Calculated properties

Calculations on a trigonal Ru3Ir2Ni(11-20) slab in P3m1 (d_slab = 4.0 Å) with DFT-HSE06 yield a WF of 4.41 eV. Calculations on orthorhombic Ag2NiAu in Cmmm with HISS yield a mean density of states in a window of roughly ±0.4 eV centred on EF of 0.331 states/eV per atom.